Formula  Space group  Case  Functional  Remark  Result
MgZnHg2Te4  I-42m  +1% biaxial strain in the (001) plane  GGA-PBEsol  -  calculated lowest direct bandgap 0.352 eV
TiTa3B4  Pmm2  -2.4% uniaxial strain along [001]  GGA-PBEsol  -  N(E) within ~0.2 eV of EF 0.248 states/eV per atom; strain energy per atom 10.79 meV/atom; longitudinal stress in uniaxial tension (+) or compression (−) -13.49 GPa
InHBr2  I4/mcm  -  r²SCAN  -  C33 14.35 GPa; C44 5.62 GPa; Poisson's ratio (Hill) 0.330; longitudinal acoustic velocity (polycrystalline average) 2.414 km s⁻¹; transverse sound velocity vt of the polycrystalline aggregate 1.217 km s⁻¹; θD from elastic constants 134.7 K
Ga5Al3As8  R3m  -0.5% uniaxial strain along [11-20]  r²SCAN  -  cell length c 78.61 Å; density 4.697 g/cm^3; average nearest-neighbor distance 2.451 Å; d_min(As–first shell) 2.448 Å; maximum first-shell bond length around arsenic 2.459 Å; mean transverse strain ε_trans 0.113 %
CrSiSe3  R-3  -  DFT-LDA  -  maximum site-projected spin moment 2.792 μ_B
Ti2Pd2GaSb  Ama2  at 2.5 GPa  HSE  -  unit-cell parameter a 8.483 Å; unit-cell parameter b 8.506 Å; cell length c 12.00 Å; density 7.673 g/cm^3; average nearest-neighbor distance 2.550 Å
W2Mo  Cmcm  +2.4% biaxial strain in the (001) plane  r²SCAN  doubtful  strain energy per atom 27.49 meV/atom
In2Ga2B4AsP7  P1  P1 order with 26% unlike pairs  HSE  doubtful: a label or description may not fit the structure that was computed  formation energy -0.17 eV atom⁻¹
Li5PS  P4/mmm  -  GGA-PBEsol  -  lowest optical phonon frequency at Γ (imaginary shown as negative) 166.0 cm^-1; mean electronic dielectric constant ε∞ 5.844; n_avg (long-wavelength limit, mean over directions) 2.417; ne − no -0.014
VHg  R-3m  -  PBEsol+DMFT  not the ground state  calculated E_gap 0.00 eV
Mg2RuH6  Fm-3m  -  PBEsol+DMFT  -  maximum long-time d-shell magnetic moment in the paramagnetic phase 0.054 μ_B; largest instantaneous d-shell magnetic moment 1.199 μ_B
BaPb3S4  P4/mmm  -  AM05  -  direction-averaged hole mass mh (harmonic mean) 0.157 m0
Fe3Pt2Ni  C2/m  at 9 GPa  PBEsol+SOC  -  magnetization M 1.56 μB/atom
Mg4Zn2S3Te3  P3m1  -  r²SCANh  -  average volume per atom 26.2 Å3/atom
Pb5S2SeTe2  I4mm  +1.6% biaxial strain in the (110) plane  BLYP  -  calculated E_gap 0.74 eV
Al4BP5  I-4m2  on the lattice of Ga4BP5  r²SCAN  -  calculated lowest direct bandgap 1.278 eV